Formula; System; Method; Remark; Result
amorphous multicomponent oxide with In, Ga and Zn cations in a mole ratio of 4:1:1; "O atom (bonded to 2 In and 2 Zn; 3.39 Å from the defect) at interstitial H (charge -1; as H on metal; nearest metals Zn at 1.7 Å, In at 2.1 Å, Ga at 2.2 Å, In at 3.2 Å and In at 3.7 Å)"; DFT (r2SCAN); "not checked against measurements; a learned potential made the glass; usually not the lowest form at this charge; includes a lasting rearrangement of the glass; without the cell's charged background, about 0.2 eV higher per unit of positive charge; with the core hole its sign may differ"; "initial-state O 1s core-level shift (CLS) from the mean O binding energy in the defect-free film 0.02 eV; initial-state O 1s core-level shift (CLS) from the same atom's binding energy in the pristine structure 0.05 eV"
gallium nitride; mercury on the gallium site (Hg(Ga)), 1E20 defects/cc, defect charge -1, free-carrier scattering off; r2SCAN + T-matrix and Boltzmann transport; "this method missed its lab check on dopants that give free carriers; the defect's scattering is probably a little low"; "average rate of phonon scattering by defects at 1 THz 0.40 ns⁻¹; average rate of phonon scattering by defects at 1.5 THz 6.3 ns⁻¹; average rate of phonon scattering by defects at 2 THz 320 ns⁻¹; average rate of phonon scattering by defects at 3 THz 39 ns⁻¹; average rate of phonon scattering by defects at 4 THz 34 ns⁻¹; average rate of phonon scattering by defects at 6 THz 54 ns⁻¹"